Calculated properties

Ca6AuSb2 (P-62m), (10-10) surface, 21.3 Å film
functional: r²SCAN+SOC
remark: doubtful: it includes the strain energy of another functional's geometry
surface formation energy: 0.58 J/m²

Ta-V-W compound Ta2VW3 (P4/mmm), (110) surface, t_film = 6.7 Å
functional: PBEsol
surface formation energy: 3.21 J/m²